Simulation summary

formula	space group	case	method	remark	result	expt.
tetragonal Mo₂NiRu	I4/mmm, #139	-	hybrid DFT (HSE06)	-	density of states within about 0.2 eV of the Fermi energy 0.408 states/eV per atom; avg. Fermi velocity vF 8.231 10⁵ m/s	-
tetragonal AsB₂P	P4̄m2, #115	-1.5% (100) biaxial strain	DFT (PBEsol)	without LO-TO splitting	highest optical phonon frequency at Γ 786 1/cm	-
cubic GaMg₃N	Pm3̄m, #221	-	DFT (PBEsol)	-	Poisson's ratio from the Hill-averaged bulk and shear moduli 0.217; polycrystalline longitudinal sound velocity 6.694 km/s; transverse sound velocity vt of the polycrystalline aggregate 4.025 km/s; ΘD (elastic) 532.0 K	-
orthorhombic Al₃Hf₂Ir₃Mg₃Ti	Imm2, #44	-	QSGW	-	calculated band gap Eg 1.57 eV	-
monoclinic CdCu₂GeSe₃Te	Cm, #8	under uniaxial strain of +1% in the [010] direction	r2SCANh	-	calculated Eg (direct) 0.669 eV	-
rhombohedral BeCd₂Te₈Zn₅	R3m, #160	-	DFT (r2SCAN)	-	formation enthalpy -0.52 eV per atom	-
hexagonal LiNa₂P	P6₃/mmc, #194	-	DFT (PBEsol)	without LO-TO splitting	highest optical phonon frequency at Γ 351 1/cm	-
LiCdPTe4	I-4	-	DFT (r2SCAN)	-	lowest Γ-point phonon frequency excluding acoustic modes (imaginary reported as negative) 27.54 1/cm; mean high-frequency relative permittivity 6.978; isotropically averaged refractive index n(λ → ∞) 2.642	-
gamma-triphosphorus pentanitride	-	at 16 GPa	hybrid DFT (HSE06)	-	calculated band gap Eg 4.30 eV	P3N5 (amorphous): optical gap = 5.1 eV (film, approximate value)
ε-Au₃In	-	-1.5% (001) biaxial strain	DFT (r2SCAN)	-	lowest Γ-point phonon frequency excluding acoustic modes (imaginary reported as negative) 33.39 1/cm	-
rhombohedral LaLuPS	R3m, #160	-	DFT (r2SCAN)	-	atomic volume 23.3 Å^3/atom	-
monoclinic AgInS₂ (AIS)	C2/m, #12	-	DFT (PBEsol)	doubtful: it relaxed to a cell whose proportions differ from the given one's by over 8%	largest normal-mode wavenumber at the simulation cell's Brillouin-zone center 379.3 1/cm	-